Simulation summary

1. the reaction CH3N(C)CH2CN(CH2)CH3* → CH3N(C)CH2CN(CH)CH3* + H* on Ni(111): rev-vdW-DF2 C–H distance in the transition state, breaking bond 1.68 angstrom, rigid-slab imaginary frequency at the first-order saddle point, given as a positive number 818 cm^-1, net QTAIM charge on the adsorbate in the transition state -0.74 e, ZPE correction to Ea,fwd -0.17 eV